First-principles data

compound; space group; method; atomic volume [Å³ per atom]
ZrRhZnAl; F-43m, #216; r²SCAN; 15.8
YMgAg4; C2/m, #12; r²SCAN; 19.7
Sc3IrGa3Sn2; P-62m; r²SCAN; 19.6
FeCo2CuN; P4/mmm, #123; r²SCAN; 10.5
RuAgSn4; I4/mcm, #140; r²SCAN; 21.4
ZrTa; P4/nmm; r²SCAN; 20.6
La2AgAl3; P63/mmc, #194; r²SCAN; 22.4
Rb2TlCeCl6; P21/c; r2SCAN+U; 35.0
YZr2In; Cmcm; r²SCAN; 26.0
Cu2PtBr5; P1; r2SCAN+rVV10; 24.9
BaZn3Sb3; R-3, #148; r2SCAN+rVV10; 29.2
BaHg2F8; I422, #97; r²SCAN; 18.2